Computed values

crystal  symmetry  case  theory  result
V3PdCu  I4mm, tetragonal  neutral Cu vacancy defect, supercell of 25 atoms  GGA-PBEsol  near-Fermi-level density of states (DOS, window half-width ≈ 0.4 eV) 0.936 states/eV per atom
TiTaMo2  P4/mmm  V substituting for Ta, 1 in 8  HSE12  near-Fermi-level density of states (DOS, window half-width ≈ 0.4 eV) 0.775 states/eV per atom
PdNiGe  P31m  Ga substituting for Ge (next to 6 Ni and 3 Pd), 1 in 9  r²SCAN  near-Fermi-level density of states (DOS, window half-width ≈ 0.4 eV) 0.350 states/eV per atom
Ba2Nb5O9  P4/mmm, tetragonal  Fe at the Nb position (4-fold site), 1 of 10 replaced  r²SCAN  near-Fermi-level density of states (DOS, window half-width ≈ 0.4 eV) 0.194 states/eV per atom; electron spin polarization in an energy window around EF 8.82 %; net μ_spin per cell 2.752 μ_B; largest single-site spin moment (m_max) 2.968 μ_B
W2Ru3Co3  P-6m2, hexagonal  Mo at the W position (site 2 of 2), 1 of 6 replaced  LDA  near-Fermi-level density of states (DOS, window half-width ≈ 0.4 eV) 0.972 states/eV per atom
La6In2NO  Fm-3m, cubic  Ge at the In position, 1 of 8 replaced  r²SCAN  near-Fermi-level density of states (DOS, window half-width ≈ 0.4 eV) 0.529 states/eV per atom
Cu3Sn2Bi  P63/mmc, hexagonal  -  HISS  near-Fermi-level density of states (DOS, window half-width ≈ 0.4 eV) 0.334 states/eV per atom
W3MoCu2Al10  P4/mmm, tetragonal  -  N12  near-Fermi-level density of states (DOS, window half-width ≈ 0.4 eV) 0.183 states/eV per atom
Cu2SiTe4  I-42m  -  GGA-PBEsol  near-Fermi-level density of states (DOS, window half-width ≈ 0.4 eV) 0.564 states/eV per atom; G_VRH 9.80 GPa; modulus of elasticity (Hill average) 27.08 GPa; single-crystal elastic constant C11 42.12 GPa; single-crystal elastic constant C12 33.42 GPa; single-crystal elastic constant C13 35.08 GPa
Ca6Pd2Ge  P31m, trigonal  -  GGA-PBEsol  near-Fermi-level density of states (DOS, window half-width ≈ 0.4 eV) 0.611 states/eV per atom
VMo2NbSe8  P-6m2, hexagonal  neutral Mo vacancy defect, supercell of 36 atoms  rVV10  near-Fermi-level density of states (DOS, window half-width ≈ 0.4 eV) 0.597 states/eV per atom; electron spin polarization in an energy window around EF -4.45 %; net μ_spin per cell 4.158 μ_B; largest single-site spin moment (m_max) 0.930 μ_B
CuO  P42/mmc  Ge substituting for O, 25% Ge  MS2  near-Fermi-level density of states (DOS, window half-width ≈ 0.4 eV) 0.146 states/eV per atom